Calculated properties

compound & space group & system & method & remark & result \\
\hline
Y15ScZr16O56 & R-3m & - & DFT (r2SCAN) & - & volume 13 Å³ per atom \\
CoPt2 & I41/amd & - & DFT (r2SCAN) & - & formation energy -0.1 eV per atom \\
tetragonal Sr$_{2}$Fe$_{2}$OSe$_{2}$F$_{2}$ & I4/mmm & Ga at an interstitial site (Ga$_\text{i}$) & DFT (r2SCAN) & with the framework broken & binding energy of one added Ga atom -2.95 eV \\
cubic Y$_{3}$InC & Pm$\bar{3}$m & - & r2SCAN+rVV10 & - & shear modulus 72 GPa; Young's modulus 168 GPa \\